{"formula": "Pt2FePd", "sg": "Imm2", "case": "on the lattice of Pt2FeCo", "xc": "HSEsol", "calculated bandgap [eV]": 0.0}
{"formula": "V5WRu4", "sg": "P4/mmm", "xc": "HSE06", "calculated bandgap [eV]": 0.0}
{"formula": "AgSnBi", "sg": "F-43m", "xc": "HSE06", "calculated bandgap [eV]": 0.0}
{"formula": "SrPdF6", "sg": "R-3", "xc": "DD-PBE0", "calculated bandgap [eV]": 7.4}